Computed values

freestanding ZrO₂ membrane with (100) faces and 8 cation layers, derived from the monoclinic P21/c polymorph, no adsorbates / r²SCAN+rVV10 (remark: not checked against measurements) / mean bond length of O bound to 2 cations (at the surface) 1.98 Å / mean Bader charge of O bound to 2 cations (at the surface) -1.21 e / mean bond length of O bound to 4 cations (at the surface) 2.25 Å / mean Bader charge of O bound to 4 cations (at the surface) -1.39 e
slab model of the antipolar orthorhombic Pbca HfO₂ (011) surface (free-standing, 3 cation layers), orientation given in the axes of a 10.0 × 5.2 × 5.0 Å cell, both faces clean / r²SCAN+rVV10 (remark: not checked against measurements; the film left that phase as it relaxed, and what it became depends on the search) / mean bond length of O bound to 2 cations (at the surface) 1.97 Å / mean Bader charge of O bound to 2 cations (at the surface) -1.24 e / mean bond length of O bound to 3 cations (at the surface) 2.13 Å / mean Bader charge of O bound to 3 cations (at the surface) -1.32 e
freestanding Hf₀.₅Zr₀.₅O₂ membrane with (110) faces and 8 cation layers, derived from the monoclinic P21/c polymorph, alternating Hf and Zr planes, -1.5% biaxial strain, clean surfaces / r²SCAN+rVV10 (remark: not checked against measurements) / mean bond length of O bound to 2 cations (at the face with the lower vacuum level) 1.98 Å / mean Bader charge of O bound to 2 cations (at the face with the lower vacuum level) -1.24 e / mean bond length of O bound to 3 cations (at the face with the lower vacuum level) 2.10 Å / mean Bader charge of O bound to 3 cations (at the face with the lower vacuum level) -1.31 e